Within DFT-r2SCAN, rubidium (Rb) (Fddd, No. 70) is found to have a mean Bader basin volume (Rb) of 97.3 Å³.

Within DFT-r2SCAN, FeRh3Zn2 intermetallic (P4/mmm, No. 123) is found to have a volume of 13.3 Å³/atom.